Simulation summary

formula & space group & case & functional & remark & result \\
\hline
AgCd$_2$AlSe$_4$ & Pmm2, orthorhombic & - & r²SCAN & - & energy relative to the I-42m order 62.10 meV/atom \\
NaAgSe & Cmme, orthorhombic & - & r²SCAN & - & mean electron effective mass 0.40 electron masses \\
YBO$_2$Se & Cmc2$_1$, orthorhombic & - & MACE-MPA-0+D3(BJ) (machine-learned potential) & - & formation energy -2.6 eV per atom \\
MgSn$_4$S$_2$Te$_3$ & I4/mmm, tetragonal & - & PET-OMat-S (machine-learned potential) & - & lowest optical phonon at the zone centre (negative if imaginary) -85.71 cm⁻¹ \\
Hf$_2$CrMn & Fm-3m, cubic & -2% uniaxial deformation along [111] & MACE-MPA-0 (machine-learned potential) & - & energy relative to the unstrained cell 2.772 meV/atom; uniaxial stress, positive in tension -2.767 GPa \\
La4PSe3 & I4/mmm & - & PET-MAD-S 1.6 (machine-learned potential) & - & shear modulus (Hill average) 36.28 GPa; Young's modulus (Hill average) 92.74 GPa; elastic constant C11 170.8 GPa; elastic constant C12 23.12 GPa; elastic constant C13 19.58 GPa; elastic constant C33 161.3 GPa \\
C$_4$H$_6$N$_2$Se$_2$Ge & Pmmn, orthorhombic & - & r²SCAN & doubtful & hole mass (harmonic mean over directions) 1.343 m_e \\
Li2SiSe2S & Cmc21 & - & MACE-MPA-0 (machine-learned potential) & without LO-TO splitting & highest zone-center phonon frequency 449 cm⁻¹ \\
Ag3NbS3Te & R3m & - & PET-MAD-S 1.6 (machine-learned potential) & without LO-TO splitting & highest zone-center phonon frequency 388 cm⁻¹ \\
PbCdF$_4$ & P4/mmm, tetragonal & - & GGA-PBEsol & - & hole mass (harmonic mean over directions) 2.259 m_e; shear modulus (Hill average) 24.75 GPa; Young's modulus (Hill average) 68.11 GPa; Poisson's ratio (Hill average) 0.376; longitudinal speed of sound in a polycrystal 4.121 km/s \\
CaPS$_3$ & R-3, rhombohedral & +4.5% strain along the [1-100] axis, no transverse cell relaxation & PET-OMat-S+D3(BJ) (machine-learned potential) & - & energy relative to the unstrained cell 9.592 meV/atom; uniaxial stress, positive in tension 2.926 GPa \\
Fe4Pt3Ag2 & C2/m & - & EAM (force field) & - & lowest optical phonon at the zone centre (negative if imaginary) 66.08 cm⁻¹ \\
Ti$_8$V & I4/mmm, tetragonal & - & PET-OMat-S (machine-learned potential) & - & lowest optical phonon at the zone centre (negative if imaginary) -81.96 cm⁻¹ \\
VTaFe$_4$ & F-43m, cubic & - & r²SCAN & doubtful: the cells may be in different spin or electronic states, so their differences needn't come from the stated change & density of states within about 0.2 eV of the Fermi level 0.737 states/eV per atom; spin polarisation near the Fermi level 40.81 %; shear modulus (Hill average) 107.5 GPa; Young's modulus (Hill average) 268.2 GPa; elastic constant C11 299.9 GPa; elastic constant C12 115.3 GPa \\
Ce3ZnN & P4/mmm & on the lattice of La3ZnN & GGA-PBEsol & - & bulk modulus 33 GPa \\
Cr$_2$Ir$_3$Zn & P4/mmm, tetragonal & - & MACE-MPA-0 (machine-learned potential) & - & shear modulus (Hill average) 132.1 GPa; Young's modulus (Hill average) 337.5 GPa; elastic constant C11 470.6 GPa; elastic constant C12 87.15 GPa; elastic constant C13 193.3 GPa; elastic constant C33 390.2 GPa \\